crystal & symmetry & system & functional & remark & result \\
\hline
rhombohedral CoPt3 & No. 166 & (11-20) surface, 8.2 Å thick film & DFT (PBEsol) & - & surface formation energy 2.4 J/m2 \\
trigonal Co2AlSi2 & No. 164 & Sn-on-Co substitution (Sn_Co), 1 of 12 replaced & HSE06 hybrid DFT & - & electronic DOS in a window of about ±0.4 eV centered on the Fermi energy 0.149 states/eV per atom \\
YNi4Ga2Al & R-3m & (11-20) surface, 10.0 Å film & DFT-LDA & doubtful: it includes the strain energy of another functional's geometry & surface formation energy 1.9 J/m2 \\
orthorhombic Mg14NiSn & No. 38 & neutral interstitial Sn (Sn_i), 32-atom simulation cell, with respect to the elemental phases & r2SCAN meta-GGA & doubtful: a label or description may not fit the structure that was computed & defect formation enthalpy ΔH_f -0.1 eV \\
orthorhombic In4AlPSb4 & No. 44 & (100) surface, 8.9 Å thick film & DFT (PBEsol) & - & CBM depth below vacuum 3.9 eV \\
orthorhombic ordered MnGa0.25Al0.75 & No. 47 & neutral Mn vacancy (V_Mn) (next to 8 Al and 4 Mn), 32-atom simulation cell, with respect to the elemental phases & HSE06 hybrid DFT & doubtful: it includes the strain energy of another functional's geometry & defect formation enthalpy ΔH_f 0.6 eV \\
LaRu2Si2N & I4/mmm & (100) surface, 8.1 Å film & DFT (PBEsol) & doubtful & electronic DOS in a window of about ±0.2 eV centered on the Fermi energy 0.551 states/eV per atom \\
Zr2TiS4Se2 & Cm & sheet, 1 layer & r²SCAN+D3(BJ) & doubtful & ΔE_f -1.6 eV/atom \\